[r2SCAN] CrAlSe3 in Cmc2_1, #36, 2D sheet, 1 layer (remark: doubtful: it includes the strain energy of another functional's geometry): enthalpy of formation = -0.92 eV atom⁻¹